Simulation summary

r²SCAN gives Ge on Si's site in beta-Si3N4 (P63/m) (charge 0) a 2-atom average of the N net atomic charge (Bader) at 3.4 Å from the defect center of -2.33 e. r²SCAN predicts that O on N's site next to a vacancy of Al in wurtzite AlN (P63mc) (charge -2) has a 2-atom average of the N net atomic charge (Bader) at 3.5 Å from the defect center of -2.40 e, a 2-atom average of the Al net atomic charge (Bader) at 3.7 Å from the defect center of 2.40 e, a 2-atom average of the N net atomic charge (Bader) at 3.8 Å from the defect center of -2.40 e and a 2-atom average of the Al net atomic charge (Bader) at 4.0 Å from the defect center of 2.40 e.